Simulation summary

N(CH3)2 adlayer on Al-terminated Al3Ta(110), slab area 1.4 × 10⁻¹⁴ cm² per cell by optB88-vdW//rev-vdW-DF2 (remark: not checked against measurements) => coverage-dependent average formation energy per adsorbate, θ = 0.7 nm⁻², relative to CH4, NH3 and H2 in the gas phase 0.52 eV, coverage-dependent average formation energy per adsorbate, θ = 1.4 nm⁻², relative to CH4, NH3 and H2 in the gas phase 0.53 eV, coverage-dependent average formation energy per adsorbate, θ = 2.2 nm⁻², relative to CH4, NH3 and H2 in the gas phase 0.59 eV, coverage-dependent average formation energy per adsorbate, θ = 2.9 nm⁻², relative to CH4, NH3 and H2 in the gas phase 0.62 eV, coverage-dependent average formation energy per adsorbate, θ = 3.6 nm⁻², relative to CH4, NH3 and H2 in the gas phase 0.68 eV, coverage-dependent average formation energy per adsorbate, θ = 4.3 nm⁻², relative to CH4, NH3 and H2 in the gas phase 0.76 eV